| Compound | System | Theory | Remark | Electronic energy of the triplet relative to the septet [eV] |
|---|---|---|---|---|
| gaseous Cr(acac)⁻ | septet, anion of: (acetylacetonato)chromium | PBE0-D3(BJ)//ωB97X-D3(BJ) | the triplet is spin-contaminated, so the true gap may differ much | 0.27 |